Computed values

PBEsol (partly with r2SCAN force constants) + T-matrix and Boltzmann transport predicts that a substitutional As impurity at the Si site in β-Si3N4 (charge state +1, free-carrier scattering neglected, defect concentration 1 × 10²⁰ cm⁻³) (remark: the same calculation in r2SCAN missed its lab check on dopants that give free carriers; this method makes the pure crystal's conductivity far too high) has a ⟨τ_ph-def⁻¹⟩ at 2 THz (mass difference only) of 0.51 ns⁻¹, a ⟨τ_ph-def⁻¹⟩ at 3 THz (mass difference only) of 3.8 ns⁻¹, a ⟨τ_ph-def⁻¹⟩ at 4 THz (mass difference only) of 12 ns⁻¹, a ⟨τ_ph-def⁻¹⟩ at 6 THz (mass difference only) of 95 ns⁻¹, a ⟨τ_ph-def⁻¹⟩ at 8 THz (mass difference only) of 65 ns⁻¹ and a ⟨τ_ph-def⁻¹⟩ at 12 THz (mass difference only) of 49 ns⁻¹.
DFT-r2SCAN predicts that a substitutional Ru impurity at the Sn site in rutile SnO2 (lowest-energy configuration for each charge state) (remark: the supercell may bias an open shell's anisotropy; not checked against measurements) has a slope of the defect formation energy versus biaxial strain in the (001) plane (tensile positive) for charge state 0 of 81 meV/% and a dE_f/dε (uniaxial stress ∥ [100], tensile ε > 0, q = 0) of 16 meV/%.